Calculated properties

1. hexagonal GaN(10-10) grown on rhombohedral Ba2BiSbO6(10-11): r2SCAN+rVV10 with HSE06 band edges valence band lineup (film measured from the substrate) -0.345 eV, conduction band lineup (film measured from the substrate) 0.153 eV
2. rhombohedral AgScO2(0001) grown on cubic Si(111), coincidence cell 3: r2SCAN+rVV10 with HSE06 band edges valence band lineup (film measured from the substrate) -0.471 eV, conduction band lineup (film measured from the substrate) 1.93 eV
3. P-4m2 Ga2AsP(100) [zincblende (110)] on R-3m Ba2PCl(10-14): r2SCAN+rVV10 with HSE06 band edges valence band lineup (film measured from the substrate) 0.317 eV, conduction band lineup (film measured from the substrate) 0.262 eV
4. Cmcm CaPtO3(011) on I-42d CuGaS2(110), fit 2: r2SCAN+rVV10 with HSE06 band edges valence band lineup (film measured from the substrate) -0.510 eV, conduction band lineup (film measured from the substrate) 0.415 eV
5. cubic ScPdSb(110) grown on cubic GaN(110): r2SCAN+rVV10 with HSE06 band edges valence band lineup (film measured from the substrate) 2.20 eV, conduction band lineup (film measured from the substrate) -0.400 eV
6. rhombohedral RbIO3(11-20) grown on cubic GaAs(110): r2SCAN+rVV10 with HSE06 band edges valence band lineup (film measured from the substrate) -2.25 eV, conduction band lineup (film measured from the substrate) 0.0360 eV
7. SiC(111)A (F-43m) grown on hexagonal GaN(0001)B, coincidence cell 3: r2SCAN+rVV10 with HSE06 band edges valence band lineup (film measured from the substrate) 1.11 eV, conduction band lineup (film measured from the substrate) 0.131 eV; vs experiment: the interface of SiC with GaN: valence band offset = 1.02 eV (in size, on 6H-SiC, type-II), conduction band offset = 0.62 eV (in size, on 6H-SiC, type-II)
8. tetragonal AgInSe2(110) grown on cubic GaSb(110): r2SCAN+rVV10 with HSE06 band edges valence band lineup (film measured from the substrate) -1.03 eV, conduction band lineup (film measured from the substrate) -0.757 eV
9. cubic CaSe(100) grown on hexagonal CaAgP(10-10): r2SCAN+rVV10 with HSE06 band edges valence band lineup (film measured from the substrate) -2.23 eV, conduction band lineup (film measured from the substrate) 0.479 eV
10. cubic KF(100) grown on rhombohedral B6O(10-11), coincidence cell 2: r2SCAN+rVV10 with HSE06 band edges valence band lineup (film measured from the substrate) -4.53 eV, conduction band lineup (film measured from the substrate) 1.07 eV
11. Fm-3m CaSe(100) on P63/mmc Na3P(0001): r2SCAN+rVV10 with HSE06 band edges valence band lineup (film measured from the substrate) -0.982 eV, conduction band lineup (film measured from the substrate) 0.706 eV
12. trigonal Si3N4(10-10) grown on trigonal MgO2H2(0001): r2SCAN+rVV10 with HSE06 band edges valence band lineup (film measured from the substrate) 3.01 eV, conduction band lineup (film measured from the substrate) 2.61 eV